First-principles data

K2CuZnSb2 (P-6m2) by r2SCAN+rVV10 => compression modulus 32 GPa
NiMn(HF$_2$)$_2$F$_2$ (P2$_1$/c) by r2SCAN+U, at 300 K with vibrations => mean atomic volume at T = 300 K including lattice vibrations from r2SCAN with a Hubbard U correction 11.86 Å³/atom
sodium tetratungstate (I-4m2) by r2SCAN+rVV10 => theoretical bandgap 0.6 eV; vs experimental value: Na2W4O13 (P-1): band gap 3.1 eV
BeCN2 (Pbcm) by AFQMC on cohesion (against r2SCAN) => ΔE$_{coh}$ (AFQMC − DFT) -0.10 eV atom⁻¹
cobaltic fluoride (C2/c) by DFT-r2SCAN => ρ$_{calc}$ 4.00 g cm⁻³, energy above the lowest-energy combination of other phases -120 meV atom⁻¹, cohesive energy of the solid 4.00 eV atom⁻¹; vs experimental value: CoF3 (R-3c): cohesive energy 3.77 eV per atom (heats of formation); CoF3 (phase not stated): density 3.88 g/cm³ (hexagonal crystals)
RbAu(CN)2 (R-3m) by DFT-r2SCAN => theoretical bandgap 4.1 eV
Ti2Si (Pnma) by DFT-PBE => magnetic moment 0.0 μB per atom
Dy$_8$Ge$_5$C$_2$ (I-4) by DFT-r2SCAN => V/N 22 Å³/atom
BaPdCl$_6$ (R-3m) by DFT-HSE06 => theoretical smallest valence-to-conduction band separation at the same k-point 1.73 eV
cubic K3Bi (Fm-3m) by DFT-HSE06 => theoretical bandgap 0.7 eV
sodium ferrate(VI) (Cmcm) by r2SCAN+U => V/N 13 Å³/atom
Sr2NiUO6 (R-3) by r2SCAN+U => maximum magnetic moment on an individual atom 1.69 μB, net magnetization 0.00 T, ferromagnetic stabilization energy relative to the lowest competing magnetic order -1 meV per magnetic atom